crystal, case, method, remark, interatomic potential at 0.3 Å [eV], interatomic potential at 0.35 Å [eV], interatomic potential at 0.4 Å [eV], interatomic potential at 0.45 Å [eV], interatomic potential at 0.5 Å [eV], interatomic potential at 0.6 Å [eV]
an isolated pair of neutral As and Rh atoms, "lowest electronic state found, relative to the separate atoms", scalar-relativistic PBE0, not checked against measurements, 9231.5, 6155.8, 4299.4, 3110.7, 2218.7, 1179.7